{"formula": "AlCl₃ adsorption on AlN(0001) with F coverage of three quarters relative to the top Al atoms", "case": "coverage 1.00 per nm², reacted: split into AlCl2 (on Al and F) and Cl (on Al), 1 Al-Cl bond opened", "xc": "ωB97M-V//r2SCAN+rVV10", "remark": "not checked against measurements; the slab has an unscreened polarization field; counts from the monomer, though the vapour can be largely dimers; other products may be lower", "reactive adsorption energy from the gas (negative if exothermic) [eV]": -3.82}
{"formula": "rutile TiO₂ with 1 Ti replaced by Ca and 2 O by F in a supercell of 16 formula units", "case": "lowest in energy of the configurations sampled, zero-stress P1 structure, undistorted rutile axes a ≤ b, monodomain at 0 K with strain held fixed", "xc": "r2SCAN+rVV10 with PBEsol's Born charges and ε∞", "remark": "this method missed its lab check; the rutile cell can't hold a distortion that may lower it; the cell is polar, so this may be a frozen ferroelectric's response; undoped rutile TiO2 comes out much too soft", "orientationally averaged static dielectric constant": 229, "static dielectric constant along a": 208, "static relative permittivity along the b axis": 209, "static dielectric constant along c": 270}
{"formula": "a-InGaZnO (In:Ga:Zn = 3:1:2)", "case": "Zn atom (bonded to 4 O at 1.89 to 2.39 Å), pristine, quenched model 3", "xc": "r2SCAN with semicore states", "remark": "such values missed their lab check; a learned potential made the glass", "⁶⁷Zn quadrupolar coupling constant C_Q [MHz]": 42.4}
{"formula": "gas-phase reaction BCl2(OEt) → BCl2 + OEt", "xc": "a collision-limit estimate on r2SCAN-D4//PBE0-D3(BJ)", "remark": "not checked against measurements", "upper limit of log10 k∞ (k∞ in s⁻¹) at 200 °C": -38.6, "upper limit of log10 k∞ (k∞ in s⁻¹) at 300 °C": -28.4, "upper limit of log10 k∞ (k∞ in s⁻¹) at 400 °C": -21.3}
{"formula": "bare copper(111)", "case": "reaction Hf(OtBu)4 → C16H35HfO4* + H* (by C-H scission; Hf(OtBu)4 = tetrakis(tert-butoxo)hafnium) at a full inhibitor layer of butanethiol (bound by BuSH → C4H9S* + ½ H2; 6.1 per nm²), less one molecule per cell,, cell footprint 1.48 nm²", "xc": "rev-vdW-DF2//r2SCAN+rVV10", "remark": "not checked against measurements; a surface atom is drawn up, over an unknown barrier", "ΔE_r for forming the adsorbed products from the non-interacting reactants [eV]": 1.31}
{"formula": "bare ruthenium(0001)", "case": "tetraisopropoxohafnium adsorbed on a full inhibitor layer of aniline (bound by aniline → C6H6N* + ½ H2; 1.9 per nm²), less one molecule per cell,, cell footprint 1.57 nm²", "xc": "transition-state theory on rev-vdW-DF2//r2SCAN+rVV10", "remark": "not checked against measurements; with estimated vibrations", "Arrhenius activation energy E_a,des for desorption of the intact molecule, T = 250 °C [eV]": 2.20, "log10 of the rate constant for non-dissociative desorption in s⁻¹ at 150 °C": -4.7, "log10 of the rate constant for non-dissociative desorption in s⁻¹ at 250 °C": 0.4, "log10 of the rate constant for non-dissociative desorption in s⁻¹ at 350 °C": 3.7}
{"formula": "tetragonal Ag₂SrGe₂", "sg": "I4/mmm", "xc": "r2SCAN + Boltzmann transport", "remark": "this method missed its lab check", "electron-phonon resistivity at 673 K along [100] [μΩ cm]": 36.6, "ρ_ph along the c axis at 673 K [μΩ cm]": 21.0, "ρ_ph,avg at 673 K (average over directions) [μΩ cm]": 29.3}
{"formula": "rhombohedral GaInZnO₄", "sg": "R3m", "case": "indium-site magnesium (MgIn), ordered cell, defect charge +1, defect density 1e20 cm⁻³, relaxation time approximation at 300 K, scattering by free carriers not included", "xc": "PBEsol (partly with r2SCAN force constants) + T-matrix and Boltzmann transport", "remark": "the same calculation in r2SCAN missed its lab check on dopants that give free carriers; the defect's scattering is probably a little low; the real, disordered material conducts heat much less well", "frequency below which phonons carry 50% of the heat [THz]": 1.3, "phonon MFP at 50% thermal conductivity accumulation [nm]": 210}
{"formula": "Rh(C2H4)2Cp adsorbed on Rh(111) precovered with 1.9 (Cp) per nm²", "case": "1.57 nm² of surface per periodic cell", "xc": "RPBE//rev-vdW-DF2", "remark": "the same calculation in rev-vdW-DF2 missed its lab check on clean surfaces", "formation energy (against Rh(C2H4)2Cp(g)) [eV]": 0.99, "ΔΔE_ads vs. clean surface (positive = weaker binding) [eV]": 0.72}
{"formula": "second intermediate in the aqueous cleavage of the Si-Ge bond of Si(OSiH3)2(GeH3)-GeH3 (a cluster model of SiGe under its native oxide) by HF", "case": "3 further explicit waters, etchant at 1 mol/L, associative path; at this point: with the bond broken and a new group on the center", "xc": "B3LYP-D4/C-PCM", "Si–Ge_LG distance (LG: leaving group) [Å]": 4.216, "internuclear separation R(Si–F) of the new bond [Å]": 1.624, "entering group–reaction centre–leaving group bond angle [deg]": 168}
{"formula": "OH⁻-induced Si–C bond scission in SiF₃–CH₃ (low-k OSG cluster model) in aqueous solution", "case": "extra explicit waters: 4, etchant: 1 M, mechanism: associative, path: alternative to the lowest found", "xc": "ωB97M-V/SMD//B3LYP-D4", "remark": "this method missed its lab check", "activation free energy at 25 °C (largest rise from the reactants or any earlier minimum) [kJ/mol]": 137.2}
{"formula": "adsorbed Ta[N(CH₃)₂]2 on the aluminum-terminated (110) surface of Al₃Ta", "xc": "rev-vdW-DF2", "net atoms-in-molecules (AIM) charge of the adsorbate [e]": -1.02, "adsorption-induced work function change at a coverage of one adsorbate per 1.4 nm² [eV]": -0.78, "largest harmonic frequency of the adsorbed species [cm-1]": 2995}